Task: estimate the HSE06 result for triclinic ordered Al0.25Ga0.75P0.25As0.5Sb0.25 (space group P1) (remark: doubtful).
Answer: effective mass of electrons 0.12 m₀

Task: estimate the HSE06 result for tetragonal AgK2Br5 (space group I4mm).
Answer: atomic volume 34.0 Å3/atom

Task: estimate the HSE06 result for P substituting for S (P_{S}) (next to 4 Zn) in rhombohedral Zn2HgS2Se (space group R3m) (1 out of 8) (remark: doubtful).
Answer: theoretical width of the largest electronic gap close to EF 1.192 eV, cell spin magnetic moment 0.000 μB and highest spin moment of any atom 0.000 μB

Q: What does SevenNet-0 (machine-learned potential) give for F substituting for O (F_{O}) in cubic Pd6AgYO8 (space group Pm-3) (1 out of 16)?
A: The substitutional energy is -0.69 eV.

Q: What does MACE-MPA-0 (machine-learned potential) give for Nb substituting for Ta in Ta2RuCo5 (space group Cmmm) (1 in 8)?
A: The substitutional energy is 0.30 eV.

Q: What does PBEsol give for tetragonal CuY2Ca (space group P4/mmm)?
A: The enthalpy of formation is -0.03 eV atom⁻¹.

Task: estimate the r2SCANh result for N substituting for O (N_{O}) (site 1 of 2) in rhombohedral SnCoSc2O6 (space group R3) (1 out of 24) (remark: doubtful: the cell isn't fully relaxed).
Answer: theoretical width of the largest electronic gap close to EF 1.819 eV, theoretical gap between the highest occupied and lowest unoccupied levels 1.819 eV, cell spin magnetic moment 13 μB and highest spin moment of any atom 2.953 μB

Q: What does PBEsol give for the (010) surface of PdAu2Sn4 (space group C2/m) (6.3 Å film)?
A: The theoretical bandgap is 0.00 eV.